Relaxed structures from a DFT study of the reaction WCl4* → WCl3* + Cl* (further dissociation; following WCl5 → WCl4* + Cl*; the grafted W is bonded to four W of the surface) on bare W(110)

They can include metastable forms and reference structures, such as a clean host or a free molecule. Learned potentials proposed many of the starting structures, and made any amorphous part.

A slab (Cl5W65), relaxed in r2SCAN+rVV10 with the first 32 atoms held:
70
Lattice="10.9511 0 0 -3.6504 10.3248 0 0 0 22.5" pbc="T T F"
W 0.913 1.291 6
W 3.65 1.291 6
W 6.388 1.291 6
W 9.126 1.291 6
W 0 3.872 6
W 2.738 3.872 6
W 5.476 3.872 6
W 8.213 3.872 6
W -0.913 6.453 6
W 1.825 6.453 6
W 4.563 6.453 6
W 7.301 6.453 6
W -1.825 9.034 6
W 0.913 9.034 6
W 3.65 9.034 6
W 6.388 9.034 6
W 0 0 8.235
W 2.738 0 8.235
W 5.476 0 8.235
W 8.213 0 8.235
W -0.913 2.581 8.235
W 1.825 2.581 8.235
W 4.563 2.581 8.235
W 7.301 2.581 8.235
W -1.825 5.162 8.235
W 0.913 5.162 8.235
W 3.65 5.162 8.235
W 6.388 5.162 8.235
W -2.738 7.744 8.235
W 0 7.744 8.235
W 2.738 7.744 8.235
W 5.476 7.744 8.235
W 8.228 3.897 10.431
W 0.922 1.289 10.483
W 3.657 1.274 10.503
W 6.37 1.296 10.479
W 9.129 1.285 10.479
W 0.014 3.872 10.456
W 2.747 3.866 10.472
W 5.487 3.874 10.5
W 1.832 6.448 10.472
W 4.564 6.441 10.471
W -0.911 6.458 10.476
W 7.285 6.463 10.482
W -1.843 9.041 10.488
W 0.907 9.027 10.458
W 3.64 9.044 10.496
W 6.368 9.036 10.48
W -0.905 2.616 12.606
W 1.762 2.594 12.648
W 7.373 2.601 12.635
W 0.919 5.131 12.635
W -1.785 5.163 12.597
W 3.631 5.168 12.631
W -2.7 7.704 12.619
W -0.008 7.733 12.612
W 2.725 7.713 12.615
W -0.905 10.241 12.64
W 8.18 0.086 12.687
W 6.354 5.221 12.675
W 5.489 7.741 12.667
W 7.263 10.318 12.72
W 4.523 2.586 12.762
W 1.813 10.293 12.76
Cl 1.532 0.873 14.571
W 6.077 1.762 14.626
Cl 5.724 9.379 14.608
Cl 7.142 4.072 14.829
Cl 4.097 2.998 15.326
Cl 1.844 9.9 15.328

A slab (Cl5W65), relaxed in r2SCAN+rVV10 with the first 32 atoms held:
70
Lattice="10.9511 0 0 -3.6504 10.3248 0 0 0 22.5" pbc="T T F"
W 0.913 1.291 6
W 3.65 1.291 6
W 6.388 1.291 6
W 9.126 1.291 6
W 0 3.872 6
W 2.738 3.872 6
W 5.476 3.872 6
W 8.213 3.872 6
W -0.913 6.453 6
W 1.825 6.453 6
W 4.563 6.453 6
W 7.301 6.453 6
W -1.825 9.034 6
W 0.913 9.034 6
W 3.65 9.034 6
W 6.388 9.034 6
W 0 0 8.235
W 2.738 0 8.235
W 5.476 0 8.235
W 8.213 0 8.235
W -0.913 2.581 8.235
W 1.825 2.581 8.235
W 4.563 2.581 8.235
W 7.301 2.581 8.235
W -1.825 5.162 8.235
W 0.913 5.162 8.235
W 3.65 5.162 8.235
W 6.388 5.162 8.235
W -2.738 7.744 8.235
W 0 7.744 8.235
W 2.738 7.744 8.235
W 5.476 7.744 8.235
W 9.153 1.317 10.439
W 0.924 1.283 10.497
W 3.658 1.289 10.494
W 6.391 1.297 10.482
W 0.011 3.874 10.491
W 2.756 3.869 10.468
W 5.478 3.885 10.466
W 8.212 3.874 10.477
W -0.923 6.45 10.466
W 1.822 6.45 10.465
W 4.547 6.466 10.487
W 7.281 6.461 10.481
W -1.834 9.027 10.461
W 0.917 9.033 10.492
W 3.648 9.024 10.473
W 6.384 9.03 10.469
W 8.232 0.022 12.608
W 7.303 2.582 12.633
W 3.638 5.112 12.618
W 0.894 5.152 12.603
W 6.376 5.154 12.622
W 9.114 5.163 12.634
W -0.041 7.726 12.621
W -2.735 7.769 12.618
W -3.597 10.323 12.649
W 1.797 2.612 12.679
W 4.549 2.563 12.672
W 9.991 2.618 12.654
W 2.702 7.693 12.722
W -0.867 10.277 12.672
W 1.898 10.262 12.743
W 5.465 7.747 12.755
Cl 4.153 0.923 14.591
Cl 0.318 1.693 14.589
W 3.787 9.453 14.782
Cl 2.409 7.484 15.17
Cl 5.52 7.807 15.253
Cl 7.519 0.857 16.221
